{"formula": "VTaCB", "sg": "P-6m2", "xc": "MACE-MPA-0 (machine-learned potential)", "remark": "without LO-TO splitting", "ω_max(Γ) [cm-1]": 657}